Simulation summary

compound, space group, case, theory, remark, result
Pt3Al, P4/mbm, "Ca substituting for Pt (site 3 of 3), 1 in 24", HSE06, doubtful: a label or description may not fit the structure that was computed, energy of substitution -0.1 eV
alabandite (MnS), -, -, HSE06, doubtful, calculated band gap 1.0 eV